{"compound": "MgZr₂N₃Br", "space_group": "P4/mmm, tetragonal", "method": "PET-OMAD-S (machine-learned potential)", "lowest optical phonon at the zone centre (negative if imaginary) [cm⁻¹]": 53.01}
{"compound": "LuF₃", "space_group": "P3̄m1, trigonal", "system": "-1.2% uniaxial strain along [0001]", "method": "PBE", "lowest optical phonon at the zone centre (negative if imaginary) [cm⁻¹]": 122.6}
{"compound": "CaCuOTe", "space_group": "Pmmm, orthorhombic", "method": "MACE-MPA-0 (machine-learned potential)", "lowest optical phonon at the zone centre (negative if imaginary) [cm⁻¹]": -177.4}
{"compound": "NbAg₃", "space_group": "Pm3̄m, cubic", "method": "PBE", "lowest optical phonon at the zone centre (negative if imaginary) [cm⁻¹]": 61.80}
{"compound": "Cu2AlGaSe4", "space_group": "P-3m1", "method": "SevenNet-0 (machine-learned potential)", "lowest optical phonon at the zone centre (negative if imaginary) [cm⁻¹]": 20.19}
{"compound": "PbAs2O2Te2", "space_group": "R-3m", "method": "r2SCAN+rVV10", "lowest optical phonon at the zone centre (negative if imaginary) [cm⁻¹]": -170.2}
{"compound": "TiTaC₂", "space_group": "Pmmn, orthorhombic", "method": "PET-MAD-S 1.6 (machine-learned potential)", "lowest optical phonon at the zone centre (negative if imaginary) [cm⁻¹]": 105.4}
{"compound": "NbMo", "space_group": "Cmmm, orthorhombic", "system": "at 8 GPa", "method": "MACE-MPA-0 (machine-learned potential)", "lowest optical phonon at the zone centre (negative if imaginary) [cm⁻¹]": 186.5}
{"compound": "In₂AlAsSb₂", "space_group": "Imm2, orthorhombic", "method": "LDA", "lowest optical phonon at the zone centre (negative if imaginary) [cm⁻¹]": 38.12}
{"compound": "Al₃As₂Sb", "space_group": "P3m1, trigonal", "system": "-0.5% biaxial strain in the (0001) plane", "method": "SevenNet-0+D3(BJ) (machine-learned potential)", "lowest optical phonon at the zone centre (negative if imaginary) [cm⁻¹]": 26.80}
{"compound": "PbSnSSe", "space_group": "P4/mmm", "method": "MACE-MPA-0 (machine-learned potential)", "lowest optical phonon at the zone centre (negative if imaginary) [cm⁻¹]": -121.2}
{"compound": "HfSiO₄", "space_group": "F4̄3m, cubic", "system": "-1.6% biaxial strain in the (001) plane", "method": "PBE", "lowest optical phonon at the zone centre (negative if imaginary) [cm⁻¹]": -35.46, "mean electronic relative permittivity": 2.234, "long-wavelength refractive index (mean over directions)": 1.495, "birefringence (extraordinary less ordinary index)": 0.020, "measured": "unstrained HfSiO4 (phase not stated): electronic permittivity 3.8"}
{"compound": "phenacite-type Ge₃N₄", "system": "-3.6% biaxial strain in the (0001) plane, other dimensions held", "method": "PBEsol", "lowest optical phonon at the zone centre (negative if imaginary) [cm⁻¹]": 31.58, "mean electronic relative permittivity": 4.974}
{"compound": "ScOF", "space_group": "R-3m", "method": "PET-OMat-S (machine-learned potential)", "lowest optical phonon at the zone centre (negative if imaginary) [cm⁻¹]": 174.3}
{"compound": "TaNbRu₂", "space_group": "P4/mmm, tetragonal", "system": "-3.6% biaxial strain in the (001) plane", "method": "PBE", "lowest optical phonon at the zone centre (negative if imaginary) [cm⁻¹]": 93.45}
{"compound": "cuprite (Cu₂O)", "method": "PBE", "lowest optical phonon at the zone centre (negative if imaginary) [cm⁻¹]": 50.19}
{"compound": "t-Te", "system": "-1.2% uniaxial strain along [1-100]", "method": "LDA", "lowest optical phonon at the zone centre (negative if imaginary) [cm⁻¹]": 78.00}
{"compound": "VFeBi", "space_group": "F-43m", "method": "PET-OMat-S (machine-learned potential)", "lowest optical phonon at the zone centre (negative if imaginary) [cm⁻¹]": 180.7}
{"compound": "LiMgAs", "space_group": "Pnma, orthorhombic", "method": "PET-OMAD-S (machine-learned potential)", "lowest optical phonon at the zone centre (negative if imaginary) [cm⁻¹]": 90.26}
{"compound": "NaLiBr₂", "space_group": "P4/mmm, tetragonal", "system": "on the lattice of NaLiCl2", "method": "PET-MAD-S 1.6 (machine-learned potential)", "lowest optical phonon at the zone centre (negative if imaginary) [cm⁻¹]": 61.01}
{"compound": "CaCdSn2", "space_group": "Amm2", "method": "PET-MAD-S 1.6 (machine-learned potential)", "lowest optical phonon at the zone centre (negative if imaginary) [cm⁻¹]": 14.83}
{"compound": "hcp Hf", "space_group": "P6₃/mmc, hexagonal", "method": "PBE", "lowest optical phonon at the zone centre (negative if imaginary) [cm⁻¹]": 83.16}
{"compound": "Pb2ZrSnO6", "space_group": "Cm", "method": "SevenNet-0+D3(BJ) (machine-learned potential)", "lowest optical phonon at the zone centre (negative if imaginary) [cm⁻¹]": -84.51}
{"compound": "In₂TeSe", "space_group": "P3m1, trigonal", "method": "rev-vdW-DF2", "lowest optical phonon at the zone centre (negative if imaginary) [cm⁻¹]": 20.04}